DFT results

At the DFT-PBE level, ordered Sn0.0625Ge0.0625Si0.875 (#146) (remark: doubtful: it includes the strain energy of another functional's geometry) shows an excess enthalpy over a mechanical mixture of R3 GeSi7 and R3 SnSi7 of 2.392 meV/atom. According to DFT-PBEsol, Te replacing P in gallium phosphide (site fraction 1/16) has an a of 5.475 Å, a mean distance between the dopant and its 4 nearest neighbours of 2.651 Å and an atomic volume change ΔΩ/Ω0 of 2.118 %. At the DFT-PBEsol level, neutral antisite In on the P sublattice in InGaPSb (#25) (32 atoms per supercell) shows a mean outward relaxation of the nearest neighbours around the defect of 0.183 Å and a largest displacement of a host atom of 0.306 Å. According to DFT-r2SCAN, the (010) surface of Mg2CdZn2Te5 (Imm2) (8.9 Å film) has a surface energy of 0.32 J m-2. According to DFT-PBE, ordered Ta0.5Nb0.5P (010) (#8) (8.4 Å slab) has a mean distance to the closest neighbouring atom of 2.473 Å, a film thickness measured between the outermost atomic centers of 6.709 Å and a minimum distance between any two atoms of 2.385 Å. At the PET-OMat-S (machine-learned potential) level, the neutral Li interstitial in ordered Sn0.2Si0.8C (#160) (30-atom supercell, referenced to the pure elements) shows a formation enthalpy of 1.32 eV. At the SevenNet-0 (machine-learned potential) level, the neutral H interstitial in CdInGaSe4 (#82) (35-atom supercell, referenced to the pure elements) shows a formation enthalpy of 0.37 eV. At the DFT-PBEsol level, ordered AlSb0.5As0.5 (#115) shows a calculated maximum gap around the Fermi energy of 0.655 eV and a calculated HOMO-LUMO gap of 0.655 eV.